Computed values

crystal  symmetry  system  method  remark  result
slab of Si0.5Ge0.5(100) with OH and H bonded to the Si and Ge atoms of each dimer, respectively, on alternating sides of the row  -  etch step (*Ge)(*GeH)(*Si)Si(OH) + HBr(g) → (*Ge)(*Si)SiBr(OH) + *GeH2 (HBr breaking the Si-Ge dimer bond), initial coordination shell of Si: O at 1.66 Å, Si at 2.36 Å, two Ge at 2.40 and 2.46 Å, rupture of the 2.46 Å bond, supercell area 1.22 nm²  HSE06-D3(BJ)//r2SCAN+rVV10  its k-points omit Γ, so the gap may be too wide; one random arrangement of the alloy  calculated pre-reaction bandgap of the thin slab with surface states 1.89 eV; position of the slab's highest filled level prior to reaction, with the vacuum level set to zero -4.99 eV; lowest unoccupied level of the slab relative to the vacuum level before reaction -3.10 eV; calculated band gap Eg of the thin slab after reaction (surface states included, any gas-phase product removed) 1.97 eV; E_HOMO − E_vac of the slab (after the step, any gaseous product desorbed) -5.10 eV; slab LUMO energy vs. vacuum after reaction, with any gas-phase product removed -3.13 eV
exit-channel complex of the gas-phase TaI5 + GeH4 → TaHI4 + GeH3I ligand exchange  -  S = 0  PBE0-D3(BJ)//ωB97X-D3(BJ)  not checked against measurements  ΔH(298 K) relative to separated reactants -2.3 kJ/mol
C vacancy with 2 N in place of 2 Si beside it near the interface of SiO2 on the polar faces of 4H-SiC  -  3.8 Å deep in 4H-SiC, interface 1, Si-face (0001) 4H-SiC/SiO2  HSE06 hybrid DFT  one site in one model  net spin moment, q = +3 1 μ_B; Hirshfeld spin moment of the C atom carrying the most spin, charge state +3 0.50 μ_B
amorphous multicomponent oxide with In, Ga and Zn cations in a mole ratio of 1:3:2  -  O atom (neighbours Ga at 1.87 Å (which has 4 O), Ga at 1.88 Å (4 O), In at 2.16 Å (5 O); 2.72 Å from the defect) at an O vacancy (charge +2; the missing O was bonded to 2 In and 1 Ga; nearest metals In at 2.2 Å, Ga at 2.8 Å, In at 3.0 Å, Zn at 3.2 Å and Ga at 3.3 Å), smeared by 1 eV, energy axis anchored to the peak position measured for ZnO  LAK with a full core hole on r2SCAN geometries  such values missed their lab check; a learned potential made the glass  O K-edge absorption onset at a cross section of 0.25 Mb 531.99 eV; center of gravity of the O K-edge absorption from 528 to 548 eV 538.21 eV; location of the 1st of 2 maxima in the O K-edge absorption cross-section 535.3 eV; O K-edge absorption peak energy (2nd of 2 peaks) 540.5 eV
4H-silicon carbide  -  C vacancy neighboring O substituting for C (V_C–O_C), on a hexagonal C lattice site and a quasi-cubic C lattice site, respectively, total spin moment 0 μB in the +2 charge state and 1 μB in the +1 charge state  HISS  such values missed their lab check  Eem for electron capture at q = +2 (vertical, if radiative) 1.46 eV; vertical absorption energy for exciting an electron from the defect at charge +1 to the conduction band 2.70 eV; vertical transition energy for radiative hole capture, initial charge state +1 0.98 eV; vertical excitation energy from the VBM to the defect level, initial charge state +2 2.22 eV
amorphous InGaZnO4 with an amorphous Al2O3 overlayer  -  Ga atom (bonded to 3 O at 1.77 to 1.80 Å and 1 S at 2.28 Å; bonded to the added S; 1.0 Å into the amorphous InGaZnO4 from the interface) at an O vacancy with added S (charge +2; 1.6 Å into the amorphous InGaZnO4 from the interface) in a stack  HSE06 ΔSCF  atoms' shifts narrowly missed their lab check; one small model of the interface  Ga 2p chemical shift relative to the same atom in the absence of the defect 0.98 eV
non-crystalline In-Ga oxide of metal composition In:Ga = 1:2  -  Ga atom (bonded to 6 O; to 4 O without the defect; 2.92 Å from the defect) at interstitial H (charge +1; as a hydroxyl; nearest metals Ga at 2.3 Å, Ga at 2.7 Å, In at 2.7 Å, Ga at 2.8 Å and Ga at 2.9 Å)  LAK on r2SCAN geometries  such values missed their lab check; a learned potential made the glass; includes a lasting rearrangement of the glass  C_Q(⁷¹Ga) -11.5 MHz
I(ads) on Rh(111) with 1.9 C5H4Et(ads) per nm² already present  -  simulation cell of 1.57 nm² in the surface plane  RPBE//rev-vdW-DF2  the same calculation in rev-vdW-DF2 missed its lab check on clean surfaces  binding energy to the surface (negative if bound) -2.54 eV
a single Ru adatom on Ni(111) under 1.5% of biaxial compression  -  -  r2SCAN+rVV10  not checked against measurements  lowest hopping diffusion barrier 0.066 eV
dissociation of adsorbed Ni(CH2CHCH2)2 into Ni(CH2CHCH2)(CH2CHCH)* and H* on Al-terminated Ni2Al3(10-11)  -  -  RPBE//rev-vdW-DF2  -  energy barrier for the surface reaction from the adsorbed initial state 0.93 eV; ETS relative to the gas-phase reactant -1.21 eV
aqueous cleavage of the Si-O bond of Si(OH)-O at a corner of the cube Si8O12, whose other corners bear H (a cluster model of SiO2) by HF  -  1 M etchant, 3 more waters treated explicitly, associative channel  PBE0-D3(BJ)/SMD//B3LYP-D4  this method missed its lab check; the change with temperature is unreliable  log₁₀(k_TST/s⁻¹) per bond (80 °C, [etchant] = 1 M) 1.8
organosilica glass (SiCOH) with Si:CH3 = 3:1 (model composition Si30C10O55H30)  -  reaction Si-O + HBr → Si-Br + H-O of one molecule with one Si-O bond, attack at the Si of one SiO3C1 unit, 1.63 Å bond taken as typical, leaving O shared by 2 Si with a bridging angle of 144°  r2SCAN+rVV10  the glass is a bond-switching model; the attacked bond doesn't fully break  ZPVE contribution to the reaction energy ΔEr (w.r.t. the gas-phase reactant and guest-free glass) 0.15 eV
the reactant complex of the gas-phase protolysis TaBr5 + CH3CH2OH → Ta(CH3CH2O)Br4 + HBr  -  singlet  ωB97X-D3(BJ)  -  hydrogen–bromine distance for the bond that the reaction forms 2.55 Å; Mayer bond order (MBO) of the H–Br bond created during the reaction 0.03
polar orthorhombic hafnium oxide  Pca2_1  O self-interstitial (O_i), net magnetization 0 μB (q = 0), 1 μB (q = -1)  HSE06 hybrid DFT  one charge is never the lowest (negative U)  ΔQ (0/-1) 4.14 amu^½ Å; largest atomic displacement between the 0 and -1 charge states 0.42 Å
cubic scandium oxide  -  O vacancy neighboring Zr substituting for Sc (V_O–Zr_Sc), charge +1, on the Sc site with 6 O at 2.08 to 2.16 Å, atom: O with 1 Zr at 2.09 Å and 3 Sc at 2.12 to 2.18 Å, 2.1 Å from the defect  HSE06 ΔSCF on r2SCAN geometries  such values missed their lab check  O 1s core-level shift (CLS) referenced to the ideal bulk crystal 0.53 eV
As2Se3 (amorphous)  -  one triplet O2 molecule, static, min.-energy site, 1 cell, d(center–nearest atom) = 2.86 Å in pristine glass, min. contact d(O···Se) = 3.15 Å  r2SCAN+rVV10  a learned potential made the glass; the search can miss sites where the gas takes an electron or reacts  QTAIM charge of the molecule -0.08 e; spin population on the molecule normalised to that of the free molecule 0.97; molecular bond length 1.227 Å; largest atomic displacement u_max (glass atoms only) 0.31 Å; strain energy E_strain of the host glass 0.05 eV